DFT results

formula & symmetry & case & method & remark & result \\
\hline
the gas-phase dissociation SiEtF2⁻ → SiF2 + C2H5⁻ & - & - & ωB97M-V//ωB97X-D3(BJ) & not checked against measurements & dissociation energy at 0 K 3.42 eV \\
La-doped polar orthorhombic ZrO2 (Pca2₁) with La on 12.5% of cation sites, compensating vacancies on 3.12% of O sites, and the dopants filling adjacent cation planes normal to b in turn & - & fully relaxed Zr28La4O62 supercell & LDA & linear only in small fields & mean static permittivity (at fixed strain) 31.4; static permittivity along the long axis a (at fixed strain) 25.5; static permittivity along b (at fixed strain) 27.2; static permittivity along the polar axis c (at fixed strain) 41.6 \\
amorphous In2O3 & - & O atom (bonded to 4 In; 3.71 Å from the defect) at an O vacancy (charge +2; the missing O was bonded to 4 In; nearest metals In at 2.2 Å, In at 2.4 Å, In at 2.4 Å, In at 2.7 Å and In at 4.0 Å) & r2SCAN & not checked against measurements; a learned potential made the glass; without the cell's charged background, about 0.2 eV higher per unit of positive charge; with the core hole its sign may differ & initial-state O 1s binding-energy shift (relative to its element's mean in the defect-free film) -0.19 eV; initial-state O 1s binding-energy shift (relative to the same atom without the defect) 0.01 eV \\
the reaction cyclo[CH(SiH2)CHCHCHCH]* → (Cp)* + SiH2* on Si-terminated PtSi(011) (axes b < a < c) & - & - & optB88-vdW//rev-vdW-DF2 & not checked against measurements & reaction energy (each species adsorbed separately) 0.63 eV \\
TiN & Fm-3m, no. 225 & under uniaxial compression along [100], all other stress components relaxed & r2SCAN & past the first instability in r2SCAN & strain energy (at 14% compressive strain) 596.7 meV/atom; strain energy (at 16% compressive strain) 851.4 meV/atom; strain energy (at 18% compressive strain) 1176.4 meV/atom; strain energy (at 20% compressive strain) 1584.0 meV/atom; strain energy (at 22% compressive strain) 2084.2 meV/atom; strain energy (at 24% compressive strain) 2684.6 meV/atom \\
the reaction Al(N(CH3)2)* → Al* + N(CH3)2* on Al-terminated γ-TiAl(110) & - & - & harmonic transition-state theory on optB88-vdW//rev-vdW-DF2 & the same calculation in rev-vdW-DF2 missed its lab check on barriers & log10 of the forward rate constant in s⁻¹ (200 °C) 3.8; log10 of the forward rate constant in s⁻¹ (300 °C) 5.6; log10 of the forward rate constant in s⁻¹ (400 °C) 6.9; log10 of the backward rate constant in s⁻¹ (300 °C, per site at unit coverages) 9.0 \\
gaseous HCNH & - & name: iminomethyl radical & ωB97M-V without VV10//ωB97X-D3(BJ) & - & dipole moment 0.46 D \\
amorphous InGaZnO4 & - & O atom (neighbours Ga at 1.93 Å (which has 4 O), Zn at 2.04 Å (4 O), In at 2.07 Å (5 O), In at 2.45 Å (3 O); 3.47 Å from the defect) at an O vacancy holding one H (charge -1; as H on metal; the missing O was bonded to 1 Ga and 2 Zn; nearest metals Ga at 1.8 Å, Zn at 2.1 Å, In at 2.5 Å, Zn at 3.0 Å and Zn at 3.4 Å) & LAK ΔSCF on r2SCAN geometries & not checked against measurements; a learned potential made the glass; metals trap two of the electrons, and in HSE06 such forms are almost never as stable as charge +1; includes a lasting rearrangement of the glass; without the cell's charged background, about 0.2 eV higher per unit of positive charge & core-level O 1s binding-energy shift (relative to its element's mean in the defect-free film) 0.90 eV \\
van der Waals stack of two identically oriented BN monolayers in the Ab Bc arrangement & - & stacking sequence read from the bottom up, capital letters denote anions & optB86b-vdW & not checked against measurements; sensitive to the choice of valence shells & interlayer spacing between the facing atomic planes 3.266 Å \\
isolated system of one neutral boron atom and one neutral rhodium atom & - & lowest state found, head-on (180° c.m. scattering), c.m. energies & scalar-relativistic r2SCAN & not checked against measurements & distance of closest approach (at 1000 eV) 0.3823 Å; distance of closest approach (at 3000 eV) 0.2428 Å \\
one Rh atom on free-standing monolayer 1H-MoS2 with one S vacancy in the upper face & - & - & HSE06+rVV10 on r2SCAN+rVV10 geometries & the same calculation in r2SCAN+rVV10 missed its lab check & binding energy (at its deepest site, against the free atom, positive if bound) 4.53 eV; energy relative to the free atom (at the transition state for passing through) 0.48 eV; energy relative to an adatom on the pristine sheet (at its deepest site) -1.89 eV; energy relative to an adatom on the pristine sheet (at the transition state for passing through) 3.12 eV \\
clean W(110) surface & - & reaction [S]* + Mo(NMe2)4 → NMe2* + [S]Mo(NMe2)3* (Mo(NMe2)4 = tetrakis(dimethylamido)molybdenum) at a full inhibitor layer of butanethiol (bound by BuSH → C4H9* + S* + ½ H2; 2.7 per nm²), less one molecule per cell,, 1.48 nm² of surface per supercell & optB88-vdW//r2SCAN+rVV10 & not checked against measurements; from a constrained structure, not a true saddle; the top may be a constrained point on the way into the layer & transition-state energy (relative to the separated reactants) -0.27 eV \\
amorphous In-Zn mixed oxide with a molar In-to-Zn ratio of 2:1 & - & In atom (neighbours O at 2.04, 2.12, 2.18, 2.25, 2.26 and 2.60 Å; nearest metal In at 3.14 Å; 5.74 Å from the defect) at an O vacancy (charge +1; the missing O was bonded to 1 In and 3 Zn; nearest metals Zn at 1.9 Å, Zn at 2.4 Å, In at 2.4 Å, Zn at 2.5 Å and In at 3.3 Å) & LAK on r2SCAN geometries & a learned potential made the glass; this form is never the stable one in HSE06 & net s spin on the atom (in its PAW sphere) 0.002 electrons; net p spin on the atom (in its PAW sphere) 0.001 electrons; net d spin on the atom (in its PAW sphere) 0.001 electrons \\
MgO & - & Hf atom occupying a Mg lattice site (Hf_Mg), charge-state-specific ground-state geometry & HSE06 & not checked against measurements & isotropic principal value of the elastic dipole (positive if it expands the crystal) (charge +2, Fermi level at the valence band top) 10.2 eV \\
reaction AlH(N(CH3)2)2* → Al(N(CH3)2)2* + H* on Al/Ni-terminated NiAl(110) & - & - & harmonic transition-state theory on optB88-vdW//rev-vdW-DF2 & the same calculation in rev-vdW-DF2 missed its lab check on barriers & log10 of the forward rate constant in s⁻¹ (200 °C) 12.4; log10 of the forward rate constant in s⁻¹ (300 °C) 12.8; log10 of the forward rate constant in s⁻¹ (400 °C) 13.1; log10 of the backward rate constant in s⁻¹ (300 °C, per site at unit coverages) 12.4; log10 of the reaction probability per collision from the gas (300 °C) 0.0 \\
adsorption system of TiF4 on hydroxylated HfO2(-111) (monoclinic phase), 2.3 terminal and 2.3 bridging OH nm^-2 & - & molecular adsorption, coverage 0.76 nm⁻² & r2SCAN+rVV10 & not checked against measurements; distant slab atoms move, so it may depend on the cell's size & adsorption energy (negative if bound) -3.02 eV \\
the reaction MoO2NCl* → MoO2Cl* + N* on Mo/N-terminated β-Mo2N(001) & - & - & r2SCAN+rVV10//rev-vdW-DF2 & the same calculation in rev-vdW-DF2 missed its lab check & activation barrier from the adsorbed reactant 0.93 eV \\
gas-phase reaction SeH(NCO) → SeH + NCO & - & - & r2SCAN-D4//PBE0-D3(BJ) & not checked against measurements & bond dissociation enthalpy at 298 K 236.6 kJ/mol \\
bare Cu(111) & - & ordered monolayer of the amine C6H7N (R-NH2 → RNH2*, R = phenyl), 3.64 molecules per nm², 1 per cell & r2SCAN+rVV10 on rev-vdW-DF2 geometries & this kind of calculation missed its lab check; such changes were mostly too negative & change in work function on coating -1.83 eV \\
bare (110) face of RuAl & - & C atom (in CH3; bonded to 3 H, and to 2 Ru of the surface) of reacted SiMe3F (split into C2H6FSi (on Ru) and CH3 (on Ru)), 1.00 nm⁻² coverage & RPBE ΔSCF on r2SCAN+rVV10 geometries & its lab check passed, but had no case like this; other products may be lower & core-level C 1s binding energy (from the Fermi level, calibrated to one measured line) 283.92 eV \\
β-Ga2O3 & C2/m & N on O's site, threefold (two tetrahedral Ga neighbors) O site, neutral, 1 unpaired electron, 1e20 defects/cm³ & PBEsol (partly with r2SCAN force constants) + T-matrix and Boltzmann transport & the same calculation in r2SCAN missed its lab check; leaves out scattering by the defect's spin or reorientation; the longest shear waves are probably too slow & mean phonon-defect scattering rate from the force-constant change alone (1 THz) 0.042 ns⁻¹ \\
wurtzite AlN alloyed with La at 8.33% of the cation sites & - & (0001) film, +2% epitaxial strain, one Al44La4N48 SQS supercell & r2SCAN & the same calculation in r2SCAN+rVV10 missed its lab check & optical permittivity perpendicular to c 4.70; optical permittivity along c 4.80 \\
amorphous In-Ga-Zn oxide (In:Ga:Zn = 4:1:1) & - & In atom (bonded to 4 O; 3.53 Å from the defect) at an O vacancy (charge 0; the missing O was bonded to 3 In; nearest metals In at 1.5 Å, In at 1.9 Å, In at 2.9 Å, In at 3.5 Å and In at 3.7 Å) & LAK on r2SCAN geometries & such values missed their lab check, which had only other elements; a learned potential made the glass; the structure isn't a minimum in HSE06 & quadrupole coupling C_Q of ¹¹⁵In -233 MHz \\
β-Si3N4(0001) with NH2 at 6.0 × 10¹⁴ cm⁻² and NH at 6.0 × 10¹⁴ cm⁻² & - & reaction N-SiH2(NEt2)* + NH2 → N-SiH(NEt2)* + NH3 (hydrogen abstraction by a radical; following N-H* + SiH2(NEt2)2 → N-SiH2(NEt2)* + HNEt2; the grafted Si is bonded to one NH of the surface), simulation box cross-sectional area: 1.50 nm2 & r2SCAN+rVV10 & so low a frequency is only rough & lower bound on the transition state's imaginary frequency 168 cm-1 \\